Computed values

Task: estimate the HSE06-D3(BJ)//r²SCAN+rVV10 result for the reaction O-SiH2(NEt2)* + H2O → O-SiH(NEt2)(OH)* + H2 (co-reactant's ligand exchange; following O-H* + SiH2(NEt2)2 → O-SiH2(NEt2)* + HNEt2; the grafted Si is bonded to one O of the surface) on α-cristobalite SiO2(101) with 4.9 single silanols per nm² (1.63 nm² cell).
Answer: vacuum-aligned lowest empty level of the slab after reaction and purge of any gaseous product -0.89 eV